Calculated properties

According to r²SCAN+U+rVV10, the Co(OH)2(110) surface (C2/m) (OH termination above Co, from the bulk band edges) has an electron affinity χ of 1.35 eV.
According to HSE06, the (103) surface of ScAsS3 (Pnma) (ending in S over As, S, 2 S, S, ScS and ScAs, from the bulk band edges) has an electron affinity χ of 4.57 eV.
At the r²SCAN+rVV10 level, the YMgInTe3(010) surface (Cmcm) (In termination above 2 Te, from the bulk band edges) shows an electron affinity χ of 3.26 eV.
At the HSE06 level, the MnSn4Te5(100) surface (I4) (Te termination above Sn, from the bulk band edges) shows an electron affinity χ of 3.80 eV.
At the r²SCAN level, the SrLuCuSe3(001) surface (Cmcm) (half a layer of SrCuSe termination above Se, from the bulk band edges) shows an electron affinity χ of 3.39 eV.
According to r²SCAN+rVV10, the CdS(10-14) surface (R3m) (Cd termination above S, from the bulk band edges) has an electron affinity χ of 5.04 eV. In the lab, CdS (P63mc) shows an electron affinity of 4.5 eV (n-type).
At the r²SCAN+U level, the (11-20) surface of 2H-AgFeO2 (P63/mmc) (ending in AgFeO2 over AgFeO2, from the bulk band edges) shows an electron affinity χ of 3.67 eV.
At the r²SCAN level, the RuSbS(001) surface (P21/c) (Sb termination above S, from the bulk band edges) shows an electron affinity χ of 3.88 eV.
At the HSE06 level, the C14H14CoN2O8(001) surface (P-1) (half a layer of O termination above H, from the bulk band edges) shows an electron affinity χ of 5.12 eV.
At the r²SCAN level, the ZnPdPt2O6(010) surface (Cmmm) (half a layer of ZnPd termination above 2 O, from the bulk band edges) shows an electron affinity χ of 2.79 eV.
According to HSE06, the double perovskite La2NiRuO6(10-1) surface (2 O termination above O, from the bulk band edges) has an electron affinity χ of 3.48 eV.
At the r²SCAN+rVV10 level, the Sn4Se3S(10-1) surface (Pm) (Se termination above Sn, from the bulk band edges) shows an electron affinity χ of 4.89 eV.
At the r²SCAN level, the NaCl-type SrO(210) surface (SrO termination above SrO, from the bulk band edges) shows an electron affinity χ of 0.18 eV. Experiment gives SrO (Fm-3m) an electron affinity of 1 eV.
At the r²SCAN level, the KNaPrNbO5(100) surface (P4/nmm) (2 O termination above KNaPrNbO, from the bulk band edges) (remark: 4f levels left out) shows an electron affinity χ of 0.56 eV.
At the r²SCAN+U level, the SrNi2V2O8(110) surface (I41cd) (half a layer of O termination above O (out of NiV2O4), NiV2O3 (out of NiV2O4), half a layer of O, O, Sr2Ni2O2, O and 2 O, from the bulk band edges) shows an electron affinity χ of 5.32 eV.
According to HSE06, the (11-1) surface of KNdW2O8 (C2/m) (ending in O over O, from the bulk band edges) (remark: 4f levels left out) has an electron affinity χ of 3.03 eV.